1. orthorhombic BaAu2P4 [Fddd, no. 70]: r²SCAN-L (remark: doubtful: it includes the strain energy of another functional's geometry) ΔHf -0.55 eV/atom
2. tetragonal RuRhPt2Al4 [P4mm, no. 99], neutral missing Pt atom (VPt) (next to 8 Al, 5 Pt and 1 Ru), 32-atom simulation cell, with respect to the elemental phases: TM (remark: doubtful: it includes the strain energy of another functional's geometry) ΔEf 2.06 eV
3. BaCa3Se4 [P4/mmm]: PBEsol ΔHf -1.99 eV/atom
4. tetragonal CoCu8 [I4/mmm, no. 139], (001) facet, 5.3 Å thick: HSE06 magnetic moment per atom 0.19 μ_B/atom
5. tetragonal Hf2TiGa2 [P4/mbm, no. 127]: PET-OMat-S (machine-learned potential) bulk modulus B 118 GPa
6. monoclinic La2Mn2CGe2 [C2/m, no. 12], (010) facet, 10.2 Å thick: HSE06 (remark: doubtful: it includes the strain energy of another functional's geometry) surface energy -0.13 J/m^2
7. trigonal Rh2Cu [P-3m1, no. 164], Zn-on-Cu substitution (ZnCu), 1 in every 9 substituted: PBEsol ΔE_sub -0.74 eV
8. monoclinic Au2CuAgGe8P8 [P2, no. 3]: r2SCAN volumetric mass density 6.080 g cm⁻³, average nearest-neighbour interatomic distance 2.353 angstrom, lattice parameter along the a axis 6.425 angstrom, unit-cell parameter b 3.854 angstrom, cell parameter along the c axis 15.38 angstrom, β (conventional cell) 91.80 degrees
9. orthorhombic La2Co4SiGeN2 [Amm2, no. 38]: r2SCAN ΔHf -0.68 eV/atom
10. monoclinic Ag2Cu3Al2 [C2/m, no. 12], (001) facet, 13.8 Å thick: vdW-DF2 E_vac − EF 4.61 eV
11. tetragonal Mg2SeTe [P4/mmm, no. 123], (110) facet, 11.4 Å thick: HSE06 valence band maximum below the vacuum level 5.71 eV
12. monoclinic In3GaN2As2 [Cm, no. 8], neutral missing In atom (VIn) (next to 1 N), 48-atom host supercell: PBEsol (remark: doubtful) net spin magnetisation per cell 0.226 μB, maximum atom-resolved spin moment 0.045 μB
13. orthorhombic Hg2ZnS3 [Cmc2_1, no. 36]: SevenNet-l3i5 (machine-learned potential) cell volume per atom 24.5 Å^3/atom
14. monoclinic Sc3BiS6 [P2_1/m, no. 11], (010) facet, 7.5 Å thick: LDA surface energy 0.87 J/m^2
15. rhombohedral Y2CrFe [R3m, no. 160], Mn-on-Cr substitution (MnCr), 1 in every 7 substituted: HSE06 ΔE_sub 0.23 eV
16. trigonal Cu2FeAlO4 [P-3m1, no. 164], (11-20) facet, 4.2 Å thick: r2SCAN average nearest-neighbour interatomic distance 1.807 angstrom, height difference between the highest and lowest nuclei in the film 2.931 angstrom, shortest interatomic distance 1.757 angstrom
17. orthorhombic Fe2GaB2 [Cmmm, no. 65]: PBEsol+DMFT largest long-lived d-shell local moment in the paramagnetic state 0.750 μB, largest instantaneous d-electron local moment 1.823 μB, quasiparticle mass enhancement 1/Z 2.188
18. Au4In2SnSb [I4/mmm], (100) surface, 14.0 Å film: HISS E_vac − EF 4.35 eV
19. triclinic Ga2Al2N3As [P1, no. 1]: PBEsol electronic DOS in a window of about ±0.4 eV centered on the Fermi energy 0.060 states/eV per atom
20. tetragonal Mg2IrSi2 [P4/mbm, no. 127], (100) facet, 6.2 Å thick: r2SCAN E_vac − EF 3.52 eV
21. MoVTe4 [Cm], sheet, 1 layer: mBEEF calculated VBM–CBM gap 0.00 eV
22. Ni2SiO4 [Fd-3m], Cr substituting for Si, 1 in 4: HSE06 calculated widest DOS gap near the Fermi level EF 2.820 eV, calculated gap between the highest occupied and lowest unoccupied levels 2.820 eV, net spin magnetisation per cell 18 μB, maximum atom-resolved spin moment 1.823 μB
23. tetragonal Ga2SnBi2 [I4/mmm, no. 139], (101) facet, 7.5 Å thick: r2SCAN (remark: doubtful) electronic DOS in a window of about ±0.2 eV centered on the Fermi energy 0.305 states/eV per atom
24. trigonal ZrTiNb2N4 [P3m1, no. 156], O-on-N substitution (ON) (next to 3 Nb and 3 Ti), 1 in every 16 substituted: HSE06 ΔE_sub -1.47 eV
25. L12 Ni3Fe, Cd-on-Ni substitution (CdNi), 1 in every 24 substituted: AM05 electronic DOS in a window of about ±0.4 eV centered on the Fermi energy 0.946 states/eV per atom, spin polarization P close to the Fermi level -62.78 %, maximum atom-resolved spin moment 2.832 μB
26. CoNiCu3, film, in (11-20) orientation,, film thickness ~7 Å: BLYP E_vac − EF 3.79 eV
27. SrS2O6 [R3], sheet, 2 layers: r2SCAN valence band maximum below the vacuum level 8.35 eV
28. Ga7N2P3As2 [P1], O substituting for N (site 2 of 2), 1 in 4: r2SCAN ΔE_sub -1.80 eV
29. triclinic InGa3PAs3 [P1, no. 1], Be-on-Ga substitution (BeGa) (next to 3 As and 1 P), 1 in every 12 substituted: r2SCAN lattice parameter along the a axis 4.009 angstrom, unit-cell parameter b 6.967 angstrom, cell parameter along the c axis 6.985 angstrom, average distance from the dopant site to its 4 nearest neighbors 2.289 angstrom, volume change per atom -1.803 %
30. MnAl [I41/amd], (101) surface, 6.6 Å film: r2SCAN E_vac − EF 4.01 eV
31. monoclinic Sb3AsSe6 [P2_1/m, no. 11]: rVV10 lowest zone-centre optic mode frequency (negative when imaginary) 15.07 1/cm
32. orthorhombic NaCdAs [Pnma, no. 62]: HSE06 calculated VBM–CBM gap 0.25 eV